Calculated properties

Compound	Space group	Theory	Lowest optical phonon frequency at Γ (imaginary shown as negative) [cm-1]
TlPO$_{4}$	I-4	DFT (PBEsol)	93.16